Relaxed structures from a DFT study of these cases:
- a Ga vacancy with added 3 H near the interface of amorphous Al2O3 on β-Ga2O3(-201)
- a Ga vacancy near the interface of amorphous Al2O3 on β-Ga2O3(-201)

They can include metastable forms and reference structures, such as a clean host or a free molecule. Learned potentials proposed many of the starting structures, and made any amorphous part.

A periodic cell (Al48Ga59H3O162), relaxed in HSE06:
272
Lattice="10.5862 0 0 0.3246 10.5813 0 0 0 25.3893" pbc="T T T"
Al 0.457 9.943 0.021
Ga 5.965 8.691 0.112
Ga 3.668 6.667 0.212
Ga 9.87 2.261 0.344
Ga 7.828 0.152 0.416
Ga 1.68 4.244 0.434
O 3.367 4.864 0.812
O 5.44 6.951 0.768
O 7.601 9.085 1.022
O 0.98 2.677 1.073
O 0.391 5.522 1.065
O 4.759 9.961 1.1
O 9.588 0.475 1.169
O 3.879 1.916 1.236
O 6.201 4.023 1.155
O 8.385 6.138 1.162
O 6.648 1.44 1.258
O 2.606 7.698 1.287
O 10.481 8.5 1.31
O 1.841 10.435 1.313
O 8.81 3.391 1.41
Ga 6.447 5.895 2.006
Ga 4.333 3.77 2.075
Ga 2.069 1.611 2.225
Ga 1.031 7.198 2.243
Ga 8.684 8.035 2.179
Ga 3.209 9.287 2.156
Ga 5.062 0.802 2.411
Ga 7.265 2.906 2.473
Ga 9.373 4.954 2.473
Ga 10.836 10.12 2.619
O 2.753 3.224 3.146
O 4.927 5.324 3.107
O 7.109 7.373 3.135
O 3.309 0.397 3.293
O 5.502 2.533 3.328
O 9.887 6.724 3.257
O 7.662 4.641 3.355
O 2.066 6.038 3.422
O 4.283 8.197 3.41
O 1.476 8.843 3.402
O 9.248 9.463 3.441
O 0.614 1.089 3.474
O 6.451 10.264 3.503
O 8.318 1.775 3.6
O 10.516 3.936 3.565
Ga 3.775 6.508 3.942
Ga 5.982 8.544 4.004
Ga 10.002 2.274 4.146
Ga 1.653 4.366 4.062
Ga 7.786 0.111 4.152
Ga 9.754 6.886 5.13
Ga 3.194 0.528 5.152
Ga 5.385 2.648 5.187
Ga 7.567 4.765 5.203
Ga 1.372 8.969 5.239
O 4.897 0.963 5.705
O 9.268 5.21 5.719
O 0.851 7.29 5.726
O 3.061 9.438 5.734
O 7.076 3.085 5.752
O 4.231 3.841 5.932
O 1.5 4.492 5.926
O 6.418 5.96 5.938
O 3.666 6.613 5.852
O 8.605 8.06 5.94
O 5.865 8.709 5.887
O 7.684 0.262 5.994
O 2.064 1.725 5.957
O 9.873 2.397 5.996
O 10.791 10.174 5.989
Ga 4.858 5.384 6.912
Ga 1.895 6.249 6.946
Ga 7.056 7.496 6.944
Ga 4.09 8.363 6.928
Ga 0.5 1.154 6.981
Ga 8.108 2.032 7.024
Ga 2.679 3.257 6.96
Ga 10.291 4.15 6.989
Ga 9.22 9.598 6.982
Ga 6.255 10.489 6.972
O 5.276 7.125 7.947
O 4.704 9.912 7.939
O 9.316 0.785 8.011
O 6.54 1.456 7.996
O 0.916 2.917 8.005
O 8.727 3.585 8.004
O 3.113 5.035 7.96
O 0.338 5.679 7.974
O 2.515 7.799 7.958
O 7.45 9.238 7.999
O 1.555 0.092 8.188
O 3.728 2.21 8.201
O 5.884 4.337 8.218
O 8.075 6.426 8.211
O 10.248 8.517 8.191
Ga 1.339 9.012 8.732
Ga 3.249 0.523 8.754
Ga 5.408 2.655 8.789
Ga 7.576 4.764 8.803
Ga 9.769 6.847 8.792
Ga 3.022 5.105 9.812
Ga 5.236 7.211 9.796
Ga 9.23 0.884 9.882
Ga 0.788 3.024 9.88
Ga 7.377 9.372 9.878
O 0.342 1.323 10.416
O 2.498 3.469 10.399
O 4.659 5.608 10.44
O 6.876 7.683 10.415
O 9.078 9.783 10.423
O 4.166 8.554 10.496
O 3.161 0.653 10.607
O 8.063 2.096 10.639
O 1.736 6.212 10.572
H 1.809 7.18 10.58
H 3.206 8.458 10.585
O 1.317 9.025 10.573
O 5.31 2.779 10.653
O 10.226 4.217 10.675
O 7.47 4.884 10.671
O 9.668 6.959 10.653
O 6.218 10.571 10.654
Ga 1.414 0.175 11.621
Ga 6.513 1.527 11.655
Ga 3.532 2.402 11.658
Ga 8.677 3.636 11.667
Ga 5.716 4.515 11.703
Ga 7.9 6.634 11.711
Ga 10.185 8.677 11.671
Ga 4.655 10.046 11.717
Ga 0.213 5.769 11.786
O 1.991 1.805 12.611
O 4.132 3.968 12.646
O 8.525 8.178 12.633
O 10.752 10.243 12.633
O 4.765 1.204 12.734
O 6.936 3.294 12.743
O 6.309 6.069 12.684
O 2.988 9.71 12.69
O 9.083 5.382 12.795
O 0.552 7.424 12.844
O 5.71 8.913 12.844
O 7.548 0.449 12.858
O 9.714 2.552 12.852
O 1.3 4.649 12.865
O 3.504 6.797 12.941
H 2.82 7.483 12.885
Ga 9.26 0.86 13.351
Ga 0.825 2.96 13.39
Ga 7.402 9.352 13.418
Ga 2.954 5.088 13.477
Ga 5.213 7.288 13.482
Al 2.804 9.762 14.423
Al 4.682 1.212 14.539
Al 6.898 3.373 14.543
Al 9.142 5.478 14.619
Al 0.531 7.624 14.61
O 6.308 1.758 15.018
O 4.468 10.158 14.965
O 8.55 3.86 15.095
O 2.162 8.239 15.119
O 1.302 0.245 15.162
O 9.101 0.966 15.192
O 0.747 2.902 15.223
O 5.678 4.526 15.217
O 0.188 5.95 15.153
O 2.893 5.047 15.277
O 8.018 6.669 15.322
O 5.345 7.368 15.319
O 7.275 9.486 15.261
O 3.535 2.311 15.37
O 9.986 8.751 15.422
Al 6.446 6.066 15.934
Al 1.862 1.71 16.021
Al 7.325 0.665 16.118
Al 4.073 3.895 16.12
Al 9.656 2.718 16.221
Al 5.575 9.059 16.17
Al 10.508 10.35 16.183
Al 8.464 8.299 16.445
Al 1.363 5.153 16.462
Al 2.343 8.314 16.931
O 5.655 0.118 17.076
O 0.117 1.366 17.134
O 7.986 2.242 17.081
O 10.497 4.156 17.197
O 8.726 10.196 17.245
O 1.515 6.792 17.34
O 6.753 8.072 17.342
O 3.951 9.039 17.252
O 2.666 4.185 17.439
O 6.936 5.244 17.403
O 1.05 9.451 17.453
O 2.613 1.027 17.552
O 5.1 3.522 17.678
O 9.314 7.19 17.714
Al 4.098 0.128 17.917
Al 6.983 3.399 18.093
Al 1.087 0.417 18.288
Al 8.211 5.945 18.37
Al 3.819 4.119 18.739
Al 0.34 7.423 18.693
Al 7.789 0.539 18.818
Al 10.217 4.102 18.924
O 8.467 4.255 18.983
Al 6.627 8.27 19.115
O 6.622 1.916 19.172
O 10.703 5.744 19.557
O 2.098 7.897 19.638
O 4.364 0.441 19.666
O 4.173 5.564 19.674
O 7.477 6.804 19.725
O 4.92 8.342 19.711
O 7.544 9.631 19.706
O 9.132 0.684 19.898
O 0.456 2.872 19.868
O 10.302 8.585 19.922
O 1.158 0.171 19.958
O 3.48 2.939 20.007
Al 3.607 7.178 20.121
Al 5.211 2.064 20.281
Al 1.931 3.066 20.825
Al 1.226 9.102 20.848
Al 4.408 9.712 20.795
Al 10.519 1.272 20.903
Al 9.056 9.605 20.862
O 5.802 3.718 20.976
Al 5.025 5.299 21.348
Al 0.32 5.819 21.305
Al 7.982 6.495 21.398
O 1.659 4.658 21.67
O 9.234 5.235 21.837
O 4.09 6.864 21.804
O 2.91 9.425 21.766
O 8.643 8.03 21.92
O 10.594 10.239 21.92
O 5.399 1.473 21.976
O 1.563 1.823 21.958
O 0.896 7.317 22.006
O 6.404 6.24 22.079
O 5.535 9.321 22.084
O 9.486 2.207 22.241
O 8.139 10.536 22.329
Al 6.155 0.067 22.748
Al 5.6 3.134 22.762
O 4.282 4.41 22.77
Al 5.48 7.648 22.822
Al 8.882 3.733 22.901
Al 9.258 0.644 23.212
Al 2.641 4.762 23.168
O 7.184 3.696 23.492
Al 3.099 9.411 23.554
Al 1.728 1.722 23.679
Al 0.969 7.372 23.734
Al 8.62 8.304 23.663
O 6.913 7.975 23.983
O 3.045 0.533 24.101
O 2.048 3.411 24.147
O 2.188 6.135 24.213
O 9.856 7.047 24.239
O 4.262 8.162 24.184
O 1.522 8.952 24.262
O 0.231 1.029 24.358
O 5.264 2.416 24.407
O 9.737 4.152 24.41
O 9.412 9.73 24.403
O 6.187 10.5 24.5
O 8.254 1.673 24.68
Al 4.482 0.972 25.143
Al 6.812 2.876 25.145
Al 9.575 5.663 25.295
